Calculated properties

Formula  Space group  Case  Functional  Remark  Result  experiment
Ba3NiO4  R-3c  (01-15) surface  DFT (r2SCAN)  perhaps lowered by a distortion  surface energy per unit area 0.73 J m⁻²  -
CaMgB2O5  P21/c  -  DFT (r2SCAN)  -  phonon mean free path at 50% cumulative lattice thermal conductivity at 300 K (BTE, r2SCAN) 30.9 nm; κ_L (avg., isotopically pure, 300 K, r2SCAN-BTE) 4.94 W m-1 K-1; four-phonon (4ph) share of scattering among the phonons responsible for heat transport at 300 K from the Peierls–Boltzmann equation in r2SCAN 6.1 %  -
β-molybdenum diboride  -  -  DFT (r2SCAN)  -  electrical resistivity of a square nanowire 8 nm wide at 300 K (r2SCAN, with any SOC correction) 11.5 μΩ·cm; Drude relaxation time at 300 K (r2SCAN, with any spin-orbit correction) 12.6 fs; r2SCAN Ziman electron-phonon resistivity at 77 K, SOC-corrected where applicable 0.66 μΩ·cm; unscreened plasma frequency (r2SCAN, spin-orbit corrected where applicable) 6.29 eV; (1/ρ)(dρ/dT) of the phonon-limited resistivity at 300 K in r2SCAN with any SOC correction 0.459 % per K; ρ_max/ρ_min over crystal directions 2.05  -
CsSb2S4  P-1, triclinic  -  an independent-particle absorption spectrum (r2SCAN, shifted to HSE06's gap)  -  theoretical energy of the absorption threshold above the fundamental gap 0.59 eV; birefringence Δn at 589 nm 0.460; refractive index n (λ = 589 nm) 3.20  -
SnGeTe2  R3m  -  r2SCAN+rVV10  -  ΔE_f -0.15 eV atom⁻¹  -
SrLaFeSnO6  Pc, monoclinic  -  r2SCAN+U, with HSE06's ε∞  -  top of the phonon spectrum at Γ with the LO–TO correction applied 705 cm-1  -
γ-Si3N4  Fd-3m  -  hybrid DFT (HSE06)  -  highest principal lattice thermal conductivity at 300 K from the Peierls–Boltzmann equation with the HSE06 hybrid functional 135.34 W m-1 K-1  -
Ag2CuCoO4  P2/m, monoclinic  -  Boltzmann equation in the hybrid HSE06  -  off-diagonal fraction κ_OD/κ_L at 300 K from phonon Boltzmann transport at the HSE06 level 0.39 %; avg. phonon linewidth/frequency (300 K, BTE, HSE06) 0.56 %  -
SrCa2(PO4)2  R-3  -  hybrid DFT (HSE06)  -  theoretical bandgap 7.57 eV  -
Ni2Ge3O8  C2/m, monoclinic  -  Boltzmann equation in r2SCAN+U  without scattering by spins  ratio of maximum to minimum directional lattice thermal conductivity at 300 K from the Boltzmann transport equation with r2SCAN+U 1.68; lattice thermal conductivity along the least conductive direction at 300 K (BTE, r2SCAN+U) 13.64 W m-1 K-1; average lattice thermal conductivity at 300 K from the Boltzmann transport equation with r2SCAN+U 18.53 W m-1 K-1; κ_l,avg at T = 300 K and grain size d = 20 nm from r²SCAN+U 5.08 W m-1 K-1  -
MgZn2Te3  Imm2, orthorhombic  -  strained cells' stresses (r2SCAN+rVV10)  -  longitudinal modulus C_L as entered in AMSET 73 GPa  -
CuZn2AlTe4  I-42m  -  r2SCAN+rVV10  -  ΔE_f -0.47 eV atom⁻¹  -
Sr2ZnSbP  Cmc21, orthorhombic  -  DFT (r2SCAN)  -  V/N 29.2 Å3/atom  -
ZnGa3ON3  P1, triclinic  -  Meep, on r2SCAN with the gap of HSE06  -  polarization extinction ratio (PER) of the wire grid at 365 nm 2.5 dB; transmittance of the wire-grid polariser at a wavelength of 365 nm 90 %  -
Ti4WC5  R-3m  -  anisotropic Eliashberg theory in r2SCAN  -  anisotropic Eliashberg T_c (r2SCAN) 5.1 K  -
In2S3  R-3c  -  r2SCAN+rVV10  -  density 4.91 g/cm^3; E_hull (compound itself excluded from the hull) 9 meV atom⁻¹; cohesive energy per atom 3.67 eV atom⁻¹  In2S3 (I41/amd): density = 4.63 g/cm³, cohesive energy = 3.45 eV per atom (heats of formation)
K2SnBi  Pbcm  wavelength: 633, thickness: 10  DFT (r2SCAN)  -  difference in %R between polarizations (λ = 633 nm) 15 points  -
MgZnSiTe4  I-4, tetragonal  -  DD-r2SCANH with spin-orbit coupling  -  smallest vertical gap relative to the band gap E_g, both from DD-r2SCANH 0.32 eV  -
ScHf5N5  C2/m, monoclinic  (20-1) facet  DFT (r2SCAN)  -  surface energy per unit area 1.72 J m⁻²  -
Mg2ZnS3  Cc, monoclinic  -  DFT (r2SCAN)  -  lattice thermal conductivity κ_a at 300 K from r2SCAN BTE calculations 13.51 W m-1 K-1; lattice thermal conductivity along the b axis at 300 K (BTE, r2SCAN) 11.64 W m-1 K-1; c-axis phonon thermal conductivity κ_ph at T = 300 K (Boltzmann transport equation, r²SCAN meta-GGA) 13.68 W m-1 K-1; phonon mean free path at 50% cumulative lattice thermal conductivity at 300 K (BTE, r2SCAN) 112.6 nm; κ_L (avg., isotopically pure, 300 K, r2SCAN-BTE) 13.29 W m-1 K-1; four-phonon (4ph) share of scattering among the phonons responsible for heat transport at 300 K from the Peierls–Boltzmann equation in r2SCAN 8.0 %  -
211 MAX phase Hf2AlC  -  -  r2SCAN+rVV10  -  net magnetization 0.00 μB/atom  -
Bi2In4S9  P-3c1, trigonal  -  strained cells' levels (r2SCAN, without spin-orbit coupling)  -  deformation potential constant E_1 for electrons 3.0 eV  -
GaTi3N2  P63/mmc, hexagonal  wavelength: 633, thickness: 10  r2SCAN, from the optical spectrum  -  Drude plasma frequency 2.75 eV  -
SrRh2B2  Fddd, orthorhombic  (111) facet  DFT (r2SCAN)  -  surface energy per unit area 1.22 J m⁻²  -